NpI2F in R3m, no. 160 was studied in r²SCAN+rVV10, where its me* equals 7.50 m_e.